formula & symmetry & case & functional & remark & first plasmon energy E$_{p}$ (best-conducting or mean polarisation) [eV] \\
\hline
orthorhombic Sc$_{4}$AsTe$_{3}$ & Cmmm & - & r2SCAN+rVV10, for the best-conducting or the mean polarisation & above a zero of ε1 at 1.53 eV that is too damped to count & 16.85 \\
CoPbSi & F-43m & - & r2SCAN, for the best-conducting or the mean polarisation & above a zero of ε1 at 1.36 eV that is too damped to count & 15.14 \\
orthorhombic BaGaBi$_{2}$ intermetallic & Cmcm & - & r2SCAN, for the best-conducting or the mean polarisation & above a zero of ε1 at 1.62 eV that is too damped to count & 11.00 \\
orthorhombic Ti$_{3}$SnN (titanium tin nitride) & Cmcm & - & r2SCAN, for the best-conducting or the mean polarisation & above a zero of ε1 at 2.05 eV that is too damped to count & 15.79 \\
NbW4 & R-3m & - & r2SCAN, for the best-conducting or the mean polarisation & above a zero of ε1 at 2.13 eV that is too damped to count & 15.30 \\
monoclinic PaHfCo$_{2}$ intermetallic & P2$_{1}$/m & - & r2SCAN, for the best-conducting or the mean polarisation & above a zero of ε1 at 0.59 eV that is too damped to count & 16.10 \\
cubic YZr$_{3}$Ir$_{2}$ intermetallic & Fd-3m & - & r2SCAN, for the best-conducting or the mean polarisation & above a zero of ε1 at 0.56 eV that is too damped to count & 13.55 \\
orthorhombic La$_{3}$RhSn intermetallic & Pnma & - & r2SCAN, for the best-conducting or the mean polarisation & above a zero of ε1 at 0.41 eV that is too damped to count & 11.80 \\
Ca2PtGe3 & P6/mmm & - & r2SCAN, for the best-conducting or the mean polarisation & - & 1.33 \\
BiIn2Te3 & P-3m1 & - & r2SCAN+rVV10, for the best-conducting or the mean polarisation & above a zero of ε1 at 0.79 eV that is too damped to count & 14.19 \\
orthorhombic TmCoSi$_{2}$ (thulium cobalt silicide) & Cmcm & - & r2SCAN, for the best-conducting or the mean polarisation & above a zero of ε1 at 2.14 eV that is too damped to count & 17.76 \\
monoclinic Sc$_{7}$Ga$_{2}$Te$_{2}$ (scandium gallium telluride) & C2/m & wavelength: 633, thickness: 10 & PBEsol, for the best-conducting or the mean polarisation & above a zero of ε1 at 1.51 eV that is too damped to count & 14.74 \\
hexagonal Mn$_{6}$Si$_{2}$B & P-62m & - & r2SCAN, for the best-conducting or the mean polarisation & above a zero of ε1 at 0.96 eV that is too damped to count & 20.19 \\
rhombohedral RbSn$_{2}$Sb$_{2}$ (rubidium tin antimonide) & R-3m & - & r2SCAN+rVV10, for the best-conducting or the mean polarisation & above a zero of ε1 at 0.46 eV that is too damped to count & 11.49 \\
TmLu2Fe9 & R-3m & - & r2SCAN, for the best-conducting or the mean polarisation & above a zero of ε1 at 1.25 eV that is too damped to count & 8.82 \\
tetragonal Mg$_{2}$ZrIn$_{4}$ intermetallic & I4/mmm & - & r2SCAN, for the best-conducting or the mean polarisation & - & 12.40 \\